- cubic InMnV₆ [Pm-3], point defect Zn_Mn, 1 in every 4 substituted: LDA density of states within about 0.4 eV of the Fermi level 1.106 states/eV per atom